Simulation summary

HSE06 run on Rh2NiZn4 (I4/mmm, #139) finished: density of states within about 0.4 eV of the Fermi level = 0.154 states/eV per atom
vdW-DF-cx run on Mg4Pd3 (R-3, #148), neutral point defect H_{i}, 28-site supercell finished: density of states within about 0.4 eV of the Fermi level = 0.362 states/eV per atom
GGA-PBEsol run on Ti3NbMoAl3 (P4mm, #99), point defect Ga_{Al} (next to 4 Al, 4 Nb and 4 Ti), 1 of 12 replaced finished: density of states within about 0.4 eV of the Fermi level = 0.935 states/eV per atom
r²SCAN run on RhCo8S8 (I4/mmm, #139), point defect P_{S} (5-fold site), 1 of 16 replaced finished: density of states within about 0.4 eV of the Fermi level = 0.473 states/eV per atom